Within HSE06 + spin-orbit coupling, holes in BiTeSe3 (space group P21/m) is found to have a Seebeck coefficient at 600 K (doping 1e+18 per cm³) of 1 μV/K, a Seebeck coefficient at 600 K (doping 1e+19 per cm³) of 1 μV/K and a Seebeck coefficient at 600 K (doping 1e+20 per cm³) of 1 μV/K.

Within HSE06 + spin-orbit coupling, mobile holes (h⁺) in ordered Mg0.2Zn0.8Se (space group P3m1) is found to have a Seebeck coefficient at 600 K (doping 1e+18 per cm³) of 570 μV/K, a Seebeck coefficient at 600 K (doping 1e+19 per cm³) of 375 μV/K, a Seebeck coefficient at 600 K (doping 1e+20 per cm³) of 202 μV/K and a Seebeck coefficient at 600 K (doping 1e+21 per cm³) of 79 μV/K.